Simulation summary

trigonal YBiO2S [No. 156]
functional: DFT (r2SCAN)
C11: 174 GPa
C12: 82.6 GPa
C13: 81.3 GPa
C33: 190 GPa
C44: 66.8 GPa
C14: -1.6 GPa

monoclinic zirconium tin bromide (ZrSn2Br8) [No. 12]
functional: r2SCAN+rVV10
average atomic basin volume of zirconium from Bader analysis: 12.9 Å³
average atomic basin volume of tin from Bader analysis: 24.0 Å³
average atomic basin volume of bromine from Bader analysis: 36.8 Å³

orthorhombic iron nickel boride (FeNiB2) [No. 38]
functional: DFT (r2SCAN)
magnetic moment per atom: 0.0 μ_B/atom

tetragonal BaSbTe2F [No. 129]
functional: r2SCAN+rVV10
electron density-of-states effective mass: 2.0 m_0
conduction band effective density of states N_c at 300 K: 7.1e+19 cm^-3
energy separation between the two lowest conduction bands: 0.00 eV
effective mass of a hole (m*_h): 0.086 m_0
m_h* (DOS): 0.58 m_0
VB effective density of states at 300 K: 1.1e+19 cm^-3

tetragonal ordered Sn0.5Ge0.25Si0.25 [No. 122]
functional: DFT (r2SCAN)
calculated smallest valence-to-conduction band separation at the same k-point: 0.31 eV
calculated E_gap with SO coupling: 0.20 eV

Ba2Mn3Sb2O2 [I4/mmm]
functional: DFT (r2SCAN)
V_zz(Ba): -0.16 ×10²¹ V/m²
asymmetry parameter of the electric field gradient at Ba: 0.25
unsigned quadrupole coupling constant (QCC) of Ba: 0.926 MHz
max. NQR freq. (Ba): 0.468 MHz
V_zz(Sb): 2.10 ×10²¹ V/m²
asymmetry parameter of the electric field gradient at Sb: 0.21

monoclinic lead manganese iodide (PbMn2I6) [No. 12]
functional: r2SCAN+U+rVV10
electron effective mass: 0.86 m_0

tetragonal Fe-Co-Ni compound FeCoNi2 [No. 139]
functional: DFT (r2SCAN)
real part of the dielectric constant at a wavelength of 633 nm: -4.2
ε″(633 nm): 31

trigonal PbGa2Cl2F6 [No. 164]
functional: r2SCAN+rVV10
electron eff. mass (ab plane): 0.65 m_0
electron effective mass along c: 2.1 m_0

orthorhombic BaFe3(PO4)3 [No. 74]
functional: r2SCAN+U
energy separation to the next valence band of the same spin: 0.00 eV
absolute VBM↑–VBM↓ separation: 1.02 eV

hexagonal cesium lutetium telluride (CsLuTe2) [No. 194]
functional: r2SCAN+rVV10
calculated VBM–CBM gap: 1.6 eV

orthorhombic tungsten molybdenum beryllium boride (WMoBeB) [No. 38]
functional: DFT (r2SCAN)
Bader partial charge averaged over W sites: 0.35 e
Bader partial charge averaged over Mo sites: 0.07 e
Bader partial charge averaged over Be sites: 1.34 e
Bader partial charge averaged over B sites: -1.76 e